HSE06 hybrid DFT gives chalcopyrite LiInSe2 [I-42d] a calculated energy gap of 2.61 eV. As measured, LiInSe2 (Pna21) has a band gap of 2.83 eV (298 K). r2SCAN+rVV10 gives chalcopyrite MgSiAs₂ [I4̄2d] a wavenumber of the lowest optical phonon at the Γ point of 83 cm^-1, a highest Γ-point phonon frequency including LO–TO splitting of 418 cm^-1 and an average frequency of the IR-active modes of 314 cm^-1. HSE06 hybrid DFT predicts that Ba2NdSbO6 [R-3] has a HSE06 BTE lattice thermal conductivity κ_L in the best-conducting direction at room temperature of 1.40 W/mK. strained cells' levels (r2SCAN, without spin-orbit coupling) predicts that orthorhombic Mg₂CdSe₃ [Cmc2₁] (temperature: 900, bands: hse06, carriers: holes, doping: 19) has a deformation potential constant for holes of 1.8 eV.